Compound; System; Theory; Remark; Al 2p3/2 CLS relative to the substrate component [eV]; Initial-state component of the Al 2p3/2 binding energy shift with respect to the substrate line [eV]; Final-state (screening) contribution to the Al 2p3/2 binding energy shift from the substrate line [eV]
clean α-Al2O3(0001); "surface Al atom (bonded to 5 O; 1.5 Å below the adsorbate-free surface's top heavy atom) beside reacted CF2 (split into CF (on Al and O) and F (on Al)), surface coverage 0.73 nm⁻²"; r2SCAN ΔSCF on r2SCAN+rVV10 geometries; "its lab check passed, but had no case like this; other products may be lower"; 0.32; 0.17; 0.15